Computed values

At the DFT (r2SCAN) level, RbBa2PBr2 (No. 194) shows a crystallographic density D_x of 3.93 g/cm3, a signed distance to the hull of all other phases (positive above) of 9 meV atom⁻¹ and a cohesive energy of 3.70 eV per atom.
At the DFT (r2SCAN) level, a (0001)-oriented surface of NbRh3 (No. 194) shows a surface energy γ of 2.5 J/m².
At the r2SCAN+U level, Ni4PtO6 (No. 70) shows a shear modulus of elasticity of 80 GPa and an elastic modulus of 209 GPa.
According to r2SCAN+rVV10, Cd2ZnSe3 (No. 62) has a ΔE_f of -0.7 eV per atom.